Calculated properties

ZrCu4Al8 [C2/m], Ga_Al (12-fold site), 1 in 16 by HSE06 (remark: doubtful: it includes the strain energy of another functional's geometry) → substitution energy 0.19 eV
MnZn2WO6 [R3], neutral Mn-on-Zn antisite (6-fold site), 40-atom cell by r2SCAN (remark: not the ground state) → net spin moment of the cell 25 μB, largest spin moment on one atom 4.250 μB
Cd7S5Se2 [I-4m2], neutral V_S (site 2 of 3), 28-atom cell by HSE06 → mean outward shift of the defect site's first shell of neighbours -0.210 Å, largest shift of a host atom 0.788 Å
Cd3HgZn3Te7 [Cm] by r2SCAN → lattice constant a 14.95 Å, lattice constant b 4.491 Å, lattice constant c 13.51 Å
Mn3Ir (111) [Pm-3m], 4.1 Å film by PBEsol+SOC (remark: doubtful: the cells may be in different spin or electronic states, so their differences needn't come from the stated change) → largest spin moment on one atom 0.000 μB
Y8Bi3SbTe4 [R-3m], S_Te (site 1 of 2), 1 in 8 by PBEsol → substitution energy -0.78 eV
Hf3NiGe2 (100) [Pnma], 10.6 Å film by vdW-DF3-opt2 → work function 4.45 eV
Hf3TiS3Se5, Sb_Se (site 1 of 5) in a sheet, 1 in 15 by r2SCAN → lattice constant a 3.653 Å, lattice constant b 12.79 Å, height between the outermost atoms 3.535 Å, mean distance from the doped site to its 3 nearest neighbours 2.875 Å, change in area per atom -0.311 %
TaPd6Te [P4/mmm] by r2SCAN → lattice constant a 3.970 Å, lattice constant c 8.200 Å
MnFe3Co10 [Pm] by PBEsol (remark: doubtful) → magnetic moment 1.20 μB/atom
KNa4I5 (110) [I4/mmm], 9.8 Å film by r2SCAN → mean distance to the nearest neighbour 3.188 Å, distance between the film's outermost nuclei 7.126 Å, shortest distance between two atoms 3.115 Å
beta-Nb2C by r2SCAN → density of states within about 0.4 eV of the Fermi level 0.447 states/eV per atom
YbCoIn5 [P4/mmm], neutral V_Co, 28-atom cell by HSE06 (remark: doubtful) → density of states within about 0.4 eV of the Fermi level 0.329 states/eV per atom
MgCd4S3Se2 [P1], neutral Mg_Cd (next to 3 S and 1 Se), 30-atom cell by HSE06 → calculated widest gap near the Fermi level 1.889 eV, calculated gap between filled and empty levels 1.889 eV
BiCrO3 [Pnma], Sb_Bi, 1 in 8 by HSE06 (remark: not the ground state; doubtful: the cells may differ in a second way, such as a distortion that only some of them made, so their differences needn't come from the stated change) → lattice constant a 5.569 Å, lattice constant b 7.862 Å, lattice constant c 5.424 Å, mean distance from the doped site to its 8 nearest neighbours 2.530 Å, change in volume per atom 2.652 %
PtCo2CuAl4 [I4/mmm] by PBEsol → volume 12.5 Å³/atom
ScZr2Bi [Cmcm] by N12 → density of states within about 0.2 eV of the Fermi level 0.966 states/eV per atom
CrIrCo2 (001) [Cmcm], 6.0 Å film by r2SCAN (remark: doubtful) → work function 5.02 eV
Zr4OsRu3Fe4Sn4 [P-43m] by PET-OMat-S (machine-learned potential) → formation energy -0.34 eV/atom
FeCo4Ni2Pd [Pm] by EAM (force field) → energy of mixing from FeCo4Pd3 and FeCo4Ni3 in the Pm structure 12.99 meV/atom
SnGe [Pmma] by HSE06 → calculated band gap 0.00 eV
TlIn4I5 (100) [Immm], 9.6 Å film by HSE06 → mean distance to the nearest neighbour 3.295 Å, distance between the film's outermost nuclei 7.470 Å, shortest distance between two atoms 3.272 Å
Co3Cu [R-3m], (11-20) surface, 7.4 Å film by r²SCAN+rVV10 → work function 4.55 eV
Zr3NO (0001) [R-3], 15.6 Å film by HSE06 (remark: doubtful: it includes the strain energy of another functional's geometry) → surface energy 1.75 J/m2
Y2IrPt3Al4 [P-4m2], La_Y, 1 in 8 by PBEsol → substitution energy 0.15 eV
MgCu2I4 [I-42m] by PBEsol → elastic constant C44 12.74 GPa, Poisson's ratio (Hill average) 0.296, longitudinal speed of sound in a polycrystal 2.641 km/s, transverse speed of sound in a polycrystal 1.421 km/s, elastic Debye temperature 150.2 K
FeAl (001) [Imma], 16.3 Å film by r2SCAN → mean distance to the nearest neighbour 2.472 Å, distance between the film's outermost nuclei 14.49 Å, shortest distance between two atoms 2.388 Å
InAl4N5 (100) [I-4], 14.2 Å film by HISS → ionization potential 7.01 eV
Rb3KNa2Li2Te4 [Fmm2] by HSE06 (remark: doubtful) → hole mass (harmonic mean over directions) 0.955 m_e
Ag3Cd2BiO6 [C2/m], As_O (site 2 of 2), 1 in 18 by HSE06 (remark: doubtful: the average over energy may be far from the value at the Fermi level itself, and can even change the other way) → density of states within about 0.4 eV of the Fermi level 0.110 states/eV per atom
W3Fe4Ga [Pmmm] by LDA (remark: doubtful: the run may have ended in a false, metastable or unconverged electronic or spin state) → density of states within about 0.4 eV of the Fermi level 1.670 states/eV per atom, largest spin moment on one atom 0.000 μB
Zr12Mn2CuAu [Cmmm] by PBEsol → density of states within about 0.4 eV of the Fermi level 1.035 states/eV per atom, energy of mixing from Zr6MnAu and Zr6MnCu in the Cmmm structure 3.791 meV/atom